* RbVO2F2 (space group No. 62): r²SCAN net spin moment 0.00 μB/atom
* Mn2Ir3Ni3 (space group No. 99): LDA net spin moment 0.73 μB/atom
* Ru3Ni2 (space group No. 71): r²SCAN (remark: doubtful: it includes the strain energy of another functional's geometry) formation enthalpy 0.16 eV per atom
* Ru3IrO8 (space group No. 12), (001) biaxial strain, ε∥ = +1.5%, ε⊥ = 0: r²SCAN computed energy gap 0.00 eV